First-principles data

Formula, Space group, Functional, Computed band gap [eV]
Ti2VC3, Immm, rMS-RPBEl, 0.0